First-principles data

Task: estimate the r2SCAN result for the (11-20) surface of Ba2AuSi [R3m] (8.9 Å film).
Answer: work function 2.41 eV

Q: What does LDA give for the (11-20) surface plane of HfCuZn [P-6m2, hexagonal] (film thickness 12.8 Å)?
A: The work function is 4.68 eV.

Task: estimate the LDA result for the (10-10) surface of UHg2 [P6/mmm] (8.8 Å film).
Answer: work function 4.76 eV

Q: What does HSE06 give for the (101) surface plane of Ti5GeSb2 [I4/mcm, tetragonal] (film thickness 6.9 Å)?
A: The work function is 3.83 eV.